- As3 Ga5 P1 Sb1 [Imm2, orthorhombic]: GGA-PBEsol GH 41.38 GPa, E_VRH 103.1 GPa, Poisson's ratio (Hill) 0.245, empirical Vickers hardness estimate 6.249 GPa, longitudinal sound speed in the polycrystalline material 4.860 km s⁻¹
- Ga2 Ge2 La1 [P-3m1, trigonal]: MACE-MPA-0 (machine-learned potential) GH 22.77 GPa, E_VRH 60.30 GPa, elastic stiffness c11 90.54 GPa, elastic stiffness c12 42.76 GPa, elastic stiffness c13 40.68 GPa, elastic stiffness c33 85.47 GPa
- Sc4AlGaN2 [P-6m2]: PET-OMat-S (machine-learned potential) GH 64.79 GPa, E_VRH 159.0 GPa, elastic stiffness c11 186.5 GPa, elastic stiffness c12 61.79 GPa, elastic stiffness c13 48.53 GPa, elastic stiffness c33 183.3 GPa
- Ba1 Ge1 Mn2 Pb1 [Cmcm, orthorhombic]: MACE-MPA-0 (machine-learned potential) (remark: not the ground state) GH 23.69 GPa, E_VRH 60.06 GPa, highest zone-center phonon frequency of the computed cell 211.8 1/cm, Poisson's ratio (Hill) 0.268, longitudinal sound speed in the polycrystalline material 3.244 km s⁻¹, vt (polycrystal) 1.827 km s⁻¹
- ordered SrSb₀.₅As₂.₅ [Cm, monoclinic]: SevenNet-l3i5 (machine-learned potential) GH 9.50 GPa, E_VRH 25.88 GPa, highest zone-center phonon frequency of the computed cell 213.9 1/cm, energy of mixing ΔE_mix (reference states: SrSb₃ and SrAs₃, both in space group C2/m) 9.797 meV per atom, Poisson's ratio (Hill) 0.362, longitudinal sound speed in the polycrystalline material 2.954 km s⁻¹
- Co1 Ti1 W2 [Imm2, orthorhombic]: EAM (force field) GH 85.81 GPa, E_VRH 227.1 GPa, Poisson's ratio (Hill) 0.323, longitudinal sound speed in the polycrystalline material 5.077 km s⁻¹, vt (polycrystal) 2.594 km s⁻¹, Debye temperature from elastic constants 347.4 K
- Cd5 Mg1 S4 Te2 [Pmm2, orthorhombic]: PET-OMAD-S (machine-learned potential) GH 15.20 GPa, E_VRH 41.46 GPa, highest zone-center phonon frequency of the computed cell 337.5 1/cm, Poisson's ratio (Hill) 0.364, longitudinal sound speed in the polycrystalline material 3.803 km s⁻¹, vt (polycrystal) 1.758 km s⁻¹
- magnesium boron nitride [P4/mmm, tetragonal]: PET-MAD-S 1.6 (machine-learned potential) GH 50.18 GPa, E_VRH 131.9 GPa, elastic stiffness c11 275.6 GPa, elastic stiffness c12 26.24 GPa, elastic stiffness c13 42.76 GPa, elastic stiffness c33 292.9 GPa
- Ag3 Bi2 Fr1 Rb2 [R-3m, rhombohedral]: PET-MAD-S 1.6 (machine-learned potential) GH 9.12 GPa, E_VRH 23.27 GPa, elastic stiffness c11 28.00 GPa, elastic stiffness c12 11.61 GPa, elastic stiffness c13 11.55 GPa, elastic stiffness c33 30.05 GPa
- Al2 Ga3 P6 Tl1 [P3m1, trigonal]: GFN1-xTB (tight binding) GH 31.73 GPa, E_VRH 81.44 GPa, elastic stiffness c11 106.3 GPa, elastic stiffness c12 45.08 GPa, elastic stiffness c13 32.38 GPa, elastic stiffness c33 132.2 GPa
- Ni2PtAg3Bi6 [R-3]: PET-OMat-S (machine-learned potential) GH 21.70 GPa, E_VRH 58.68 GPa, highest zone-center phonon frequency of the computed cell 168.1 1/cm, energy of mixing ΔE_mix (reference states: PtAgBi₂ and NiAgBi₂, both in space group P-3m1) 0.514 meV per atom, Poisson's ratio (Hill) 0.352, longitudinal sound speed in the polycrystalline material 2.950 km s⁻¹
- Fe1 Mg1 O2 [P4/mmm, tetragonal]: MACE-MPA-0 (machine-learned potential) GH 48.51 GPa, E_VRH 129.3 GPa, elastic stiffness c11 226.1 GPa, elastic stiffness c12 68.34 GPa, elastic stiffness c13 104.8 GPa, elastic stiffness c33 157.9 GPa
- La2Ir2Ni [Immm]: PET-OMat-S (machine-learned potential) GH 27.08 GPa, E_VRH 74.96 GPa, Poisson's ratio (Hill) 0.384, longitudinal sound speed in the polycrystalline material 3.567 km s⁻¹, vt (polycrystal) 1.548 km s⁻¹, Debye temperature from elastic constants 188.1 K
- BaHfSb2O8 [P-3m1]: PBEsol+D3(BJ) GH 22.21 GPa, E_VRH 59.94 GPa, elastic stiffness c11 118.2 GPa, elastic stiffness c12 77.65 GPa, elastic stiffness c13 29.80 GPa
- LaTaN2O [Ima2]: MACE-MPA-0 (machine-learned potential) (remark: doubtful: the cell is unstable against strain in DFT) GH 100.3 GPa, E_VRH 255.9 GPa, Poisson's ratio (Hill) 0.276, longitudinal sound speed in the polycrystalline material 6.006 km s⁻¹, vt (polycrystal) 3.340 km s⁻¹, Debye temperature from elastic constants 465.7 K
- Ga1 La1 Mn1 [P4/nmm, tetragonal]: SevenNet-0 (machine-learned potential) (remark: not the ground state) GH 8.62 GPa, E_VRH 24.30 GPa, elastic stiffness c11 46.00 GPa, elastic stiffness c12 38.86 GPa, elastic stiffness c13 43.62 GPa, elastic stiffness c33 76.63 GPa
- Ba4 I4 S3 Se1 [C2, monoclinic]: GGA-PBEsol GH 9.83 GPa, E_VRH 25.75 GPa, highest zone-center phonon frequency of the computed cell 487.1 1/cm, energy of mixing ΔE_mix (reference states: BaSI and BaSeI, both in space group C2/m) 4.718 meV per atom, Poisson's ratio (Hill) 0.309, longitudinal sound speed in the polycrystalline material 2.726 km s⁻¹
- Al1 Fe1 Ga1 [Fdd2, orthorhombic]: GGA-PBEsol GH 89.31 GPa, E_VRH 225.7 GPa, highest zone-center phonon frequency of the computed cell 413.1 1/cm, energy of mixing ΔE_mix (reference states: FeAl₂ and FeGa₂, both in space group Fddd) -25.72 meV per atom, Poisson's ratio (Hill) 0.264, longitudinal sound speed in the polycrystalline material 6.429 km s⁻¹
- ordered Ti₀.₂₅Hf₀.₂₅Zr₀.₅ [P4/mmm, tetragonal]: PET-OMat-S (machine-learned potential) GH 27.47 GPa, E_VRH 74.15 GPa, elastic stiffness c11 116.2 GPa, elastic stiffness c12 62.61 GPa, elastic stiffness c13 67.83 GPa, elastic stiffness c33 111.9 GPa
- Fe1 Ni3 Zr8 [P422, tetragonal]: MACE-MPA-0 (machine-learned potential) GH 28.68 GPa, E_VRH 79.63 GPa, highest zone-center phonon frequency of the computed cell 213.2 1/cm, energy of mixing ΔE_mix (reference states: Zr₂Ni and Zr₂Fe, both in space group I4/mcm) -1.336 meV per atom, Poisson's ratio (Hill) 0.388, longitudinal sound speed in the polycrystalline material 4.691 km s⁻¹
- Ca3 O4 Zn1 [Pm-3m, cubic]: rigid-ion Morse (force field) GH 70.61 GPa, E_VRH 178.3 GPa, highest zone-center phonon frequency of the computed cell 576.3 1/cm, Poisson's ratio (Hill) 0.262, longitudinal sound speed in the polycrystalline material 7.361 km s⁻¹, vt (polycrystal) 4.178 km s⁻¹
- CdMg3S2Te2 [Pm]: PET-MAD-S 1.6 (machine-learned potential) GH 16.85 GPa, E_VRH 44.84 GPa, Poisson's ratio (Hill) 0.331, longitudinal sound speed in the polycrystalline material 4.249 km s⁻¹, vt (polycrystal) 2.136 km s⁻¹, Debye temperature from elastic constants 233.8 K
- Al1 Hf4 In1 Nb4 [Cmmm, orthorhombic]: PET-OMat-S (machine-learned potential) GH 45.83 GPa, E_VRH 122.0 GPa, Poisson's ratio (Hill) 0.332, longitudinal sound speed in the polycrystalline material 4.219 km s⁻¹, vt (polycrystal) 2.118 km s⁻¹, Debye temperature from elastic constants 260.8 K
- Al1 Bi1 S1 Zn1 [R3m, rhombohedral]: PET-OMAD-S (machine-learned potential) GH 21.57 GPa, E_VRH 56.37 GPa, elastic stiffness c11 77.25 GPa, elastic stiffness c12 35.63 GPa, elastic stiffness c13 27.55 GPa, elastic stiffness c33 102.5 GPa